Ga₂O₃ in the amorphous state, reaction Ga-O + H2O → Ga-OH + H-O of one molecule with one Ga-O bond, reactant complex, one representative bond of original length 1.82 Å between the attacked Ga (bound to 4 O) and the leaving O (bound to 3 Ga, at 119° and 133° to the bond) by r2SCAN+rVV10 (remark: a learned potential made the glass; other bonds change too) => interatomic distance from the attacked Ga center to the leaving-group O 1.83 Å, distance from the molecule-derived O to the attacked Ga site 2.33 Å, internuclear distance r from the transferred H to the O of the attacking molecule 1.00 Å, d(O_leaving–H_transferred) 2.57 Å